pristine iridium (111) substrate, intact adsorbed SiH(NMe2)3, adsorbate coverage of 0.98 per nm²
functional: r2SCAN on r2SCAN+rVV10 geometries
remark: at best metastable, as a reacted form is lower
Φ_(surface+adsorbate): 3.78 eV

Ru(0001), with a full layer of H in fcc hollows, reacted NH2 (turned into NH3 (with H from the slab, on Ru)), coverage 0.99 per nm²
functional: r2SCAN on r2SCAN+rVV10 geometries
remark: other products may be lower
Φ_(surface+adsorbate): 4.10 eV

pristine molybdenum (110) substrate, reacted H2O (split into OH (on Mo) and H (on Mo)), adsorbate coverage of 0.89 per nm²
functional: r2SCAN on r2SCAN+rVV10 geometries
remark: other products may be lower
Φ_(surface+adsorbate): 4.23 eV